Simulation summary

[rVV10] BiOF (R-3m): electron effective mass = 0.51 m_0